| Formula | Space group | Theory | Result |
|---|---|---|---|
| BeMnWBr7 | No. 20 | r2SCAN+U+rVV10 | calculated least direct gap 3.50 eV |
| NaPS3 | P21 | GW (G0W0 from r2SCAN) | calculated band gap 4.63 eV |
| K5CoO2S | No. 123 | r2SCAN+rVV10 | spin polarisation of a current along its best direction 0.0 %; largest altermagnetic splitting 0.00 eV; mean altermagnetic splitting 0.000 eV |
| CuMgGa4S8 | No. 1 | GGA-PBEsol | formation energy -0.70 eV/atom |
| ScRhP | No. 189 | GGA-PBE | density 6.50 g/cm³; energy above competing phases 10 meV/atom; cohesive energy 5.74 eV/atom; states at Fermi level 0.81 per eV per atom |
| GaAlTe3 | C2/m | r2SCAN+rVV10 | volume 34.6 Å³/atom |
| MgTiB2H2 | No. 160 | GGA-PBE | net magnetic moment 0.00 μB/atom |
| Cs2PdCl6 | Fm-3m | r2SCAN+rVV10 | formation energy -1.53 eV/atom |